PBEsol run on C diffusion along the Σ13 (431)[-111] symmetric tilt grain boundary in fcc Cu (remark: the same calculation in r2SCAN missed its lab check) finished: solute segregation energy from the preferred site in bulk copper (negative for binding) = -0.90 eV
r2SCAN run on C transport along the coincidence interface of Cu(111) with TaN(0001) of WC type, N-terminated, commensurate 4:3 interface supercell, rotated 30°, TaN strained -0.6%/-0.6% (remark: this method missed its lab check; an idealized interface) finished: solute segregation energy from the preferred site in bulk copper (negative for binding) = -0.33 eV